Calculated properties

Task: estimate the scalar-relativistic r2SCAN result for a pair of neutral Cr and Y atoms in vacuum (stationary Y atom bombarded by Cr at the stated lab energy, classical treatment, repulsive wall only, lowest state found) (remark: not checked against measurements).
Answer: nuclear stopping cross-section ε_n at an incident energy of 158 eV 278 eV Å², nuclear stopping cross-section ε_n at an incident energy of 475 eV 529 eV Å², nuclear stopping cross-section ε_n at an incident energy of 1585 eV 974 eV Å² and nuclear stopping cross-section ε_n at an incident energy of 4755 eV 1470 eV Å²

Q: What does r2SCAN meta-GGA give for indium phosphide (F-43m) (fully relaxed (110)[1-10] shear deformation)?
A: The shortest interatomic distance d(In–P) at the highest stress for pairs that were neighbours before straining is 2.6 angstrom and the length of the longest original In–P bond at the stress maximum is 2.61 angstrom.

Task: estimate the transition-state theory on rev-vdW-DF2//r2SCAN+rVV10 result for the reaction Hhfac → hfac* + H* (by O-H scission; Hhfac = hexafluoroacetylacetone (enol)) on pristine W(110) (1.13 nm² periodic slab, gas held at 10 Pa) (remark: this method missed its lab check on sticking probabilities).
Answer: log10(net TOF / s⁻¹) at 150 °C, without competing reactions 4.1, log10(net TOF / s⁻¹) at 250 °C, without competing reactions 4.2, log10(net TOF / s⁻¹) at 350 °C, without competing reactions 4.2 and log10(net TOF / s⁻¹) at 450 °C, without competing reactions 4.1

Task: estimate the HSE06 on r2SCAN geometries result for an H atom (neighbours Zn at 1.67 Å (which has 3 O), Zn at 1.90 Å (4 O); nearest O at 2.24 and 2.54 Å) at interstitial H (charge 0; as H on metal; nearest metals Zn at 1.7 Å, Zn at 1.9 Å, Ga at 3.1 Å, Zn at 3.4 Å and Ga at 3.6 Å) in amorphous Ga-Zn oxide (Ga:Zn = 1:1) (remark: a learned potential made the glass; the structure isn't a minimum in HSE06; this form is never the stable one in HSE06).
Answer: ¹H Fermi contact hyperfine coupling 809 MHz, principal hyperfine parameter A_ii of ¹H (smallest in magnitude) 806 MHz, ¹H hyperfine coupling tensor principal component (intermediate in magnitude) 807 MHz and ¹H hyperfine coupling tensor principal component (largest in magnitude) 815 MHz

Task: estimate the binary-encounter-Bethe (BEB) theory on Hartree-Fock orbitals with an ωB97M-V threshold result for gaseous InCl2(OSiMe3) (name: dichloro(trimethylsiloxo)indium) (remark: not checked against measurements).
Answer: maximum of the total ionization cross section σ_ion(E) for electron collisions 22.2 Å² and peak position of the electron-impact ionization cross section 76 eV

Task: estimate the r2SCAN meta-GGA result for an O atom (bonded to 4 In; 3.05 Å from the defect) at an O vacancy (charge +2; the missing O was bonded to 3 In; nearest metals In at 2.3 Å, In at 2.5 Å, In at 3.0 Å, In at 3.2 Å and In at 3.5 Å) in amorphous In-Ga-Zn-O (In:Ga:Zn = 10:1:1) (remark: such values missed their lab check; a learned potential made the glass).
Answer: C_Q (e²qQ/h) of ¹⁷O -1.29 MHz and asymmetry parameter η of the electric field gradient tensor 0.55

Task: estimate the RPBE//rev-vdW-DF2 result for the reaction RuCp2* → Ru(Cp)* + (Cp)* on Ru(0001) precovered with 7.5 H per nm² (1.59 nm² cell) (remark: DFT didn't follow the whole path; the clean surface's value is doubtful).
Answer: transition-state energy relative to that on the clean surface, both referenced to the gas phase 0.54 eV

Task: estimate the optB86b-vdW result for a 5-layer stack of WSe2 in AbA CaC AcA BaB AbA stacking (registry given bottom first, anions in caps) (remark: not checked against measurements).
Answer: lattice constant (fixed at the monolayer value) 3.297 angstrom, areal binding energy per interlayer interface 25.13 meV Å⁻², potential step (top vacuum minus bottom vacuum) 101.5 mV and 2D sheet polarization normal to the plane (positive toward the top) 0.899 pC/m

Task: estimate the r2SCAN-D4//ωB97X-D3(BJ) result for gaseous RhH (name: rhodium monohydride) (remark: not checked against measurements).
Answer: ionization energy without geometry relaxation 8.70 eV, adiabatic ionization potential 8.69 eV, vertical electron affinity 0.91 eV, adiabatic electron affinity (EA_a) 0.91 eV and vertical electron detachment energy of the anion 0.91 eV

Task: estimate the LAK on r2SCAN geometries result for an O atom (neighbours Ga at 1.84 Å (which has 4 O), Ga at 1.96 Å (3 O), Zn at 2.08 Å (4 O), Zn at 2.14 Å (5 O); 3.02 Å from the defect) at an O vacancy holding two H (charge 0; as two H on metals; the missing O was bonded to 1 Ga and 3 Zn; nearest metals Zn at 2.0 Å, Zn at 2.1 Å, Ga at 2.6 Å, Zn at 2.8 Å and Zn at 3.3 Å) in amorphous In-Ga-Zn-O (In:Ga:Zn = 1:3:6) (remark: such values missed their lab check; a learned potential made the glass).
Answer: C_Q (e²qQ/h) of ¹⁷O -3.29 MHz and asymmetry parameter η of the electric field gradient tensor 0.89

Task: estimate the r2SCAN meta-GGA result for Zr interstitial in a-Ti42C17N41 (relaxed from the largest voids, site-averaged) (remark: a learned potential made the glass).
Answer: net Bader charge on Zr at the saddle point of the lowest-barrier jump 2.09 e, V_B(Zr) at the TS of the lowest-E_a hop 12.5 Å^3, magnetic moment of Zr at the easiest hop's saddle 0.0 Bohr magnetons and nearest-neighbor distance of Zr at the saddle point of the lowest-barrier hop 2.08 angstrom

Q: What does CCSD(T)//ωB97X-D3(BJ) give for the gas-phase dissociation GeMe(OH)3 → Ge(OH)3 + CH3 (remark: not checked against measurements)?
A: The bond strength (BDE, 0 K) is 3.56 eV.